Calculated properties

| Crystal | Symmetry | System | Theory | Ionization potential [eV] |
|---|---|---|---|---|
| MnPO4 | Pnma | (010) surface, ending in O over MnPO2, from the bulk band edges | r2SCAN+U | 8.18 |
| BaCuScSeS₂ | #63 | (011)-oriented surface, terminated by Cu over SeS, from the bulk band edges | DFT (r2SCAN) | 5.04 |
| Sr₆CaSn(BO₃)₆ | #148 | (314̄2)-oriented surface, terminated by Sr (out of Sr₃B₃O₅) over O, half a plane of O, half a plane of O, Sr₂B₃O₅ (out of Sr₃B₃O₅) and O, from the bulk band edges | hybrid DFT (HSE06) | 6.46 |
| BaGd2PdO5 | P4/mbm | (101) surface, ending in Gd over 2 O, from the bulk band edges | DFT (r2SCAN) | 4.15 |
| HfV2MoO6 | R3 | (11-20) surface, ending in O over O, O and HfV2Mo, from the bulk band edges | r2SCAN+U | 4.62 |
| SiSe2 | P21/c | (100) surface, ending in Se over Se and Si, from the bulk band edges | r2SCAN+rVV10 | 6.08 |
| RbH₂PO₃ | #14 | (011)-oriented surface, terminated by H over H₂O₄, from the bulk band edges | DFT (r2SCAN) | 6.86 |
| C₂₂H₂₄CuN₄O₄ | #2 | (111)-oriented surface, terminated by H over half a plane of H, half a plane of H and NH, from the bulk band edges | r2SCAN+rVV10 | 4.60 |
| tetragonal BaTiO₃ | #99 | (100)-oriented surface, terminated by TiO₂ over BaO, from the bulk band edges | DFT (r2SCAN) | 6.65 |
| Sc2ZrMoO8 | Cmmm | (010) surface, ending in 2 O over Sc2ZrMoO4, from the bulk band edges | hybrid DFT (HSE06) | 7.84 |
| CsCN₅ | #14 | (102̄)-oriented surface, terminated by half a plane of N over N, from the bulk band edges | DFT (r2SCAN) | 5.47 |
| Cu₂ZnSiSe₃S | #8 | (001)-oriented surface, terminated by half a plane of Cu over SeS, from the bulk band edges | hybrid DFT (HSE06) | 5.30 |
| skutterudite Rh₂Ge₃Se₃ | - | (112̄0)-oriented surface, terminated by Se over Ge₂Se₂, from the bulk band edges | DFT (r2SCAN) | 4.81 |
| SrCaTi₂O₆ | #26 | (100)-oriented surface, terminated by O over Ti, from the bulk band edges | DFT (r2SCAN) | 6.75 |
| Zn₂Si₂SbAs₃ | #5 | (111̄)-oriented surface, terminated by ZnSiSbAs over ZnAs, from the bulk band edges | DFT (r2SCAN) | 5.01 |
| FeSc2S4 | Fd-3m | (110) surface, ending in half a plane of ScS2 over FeScS2, from the bulk band edges | hybrid DFT (HSE06) | 6.07 |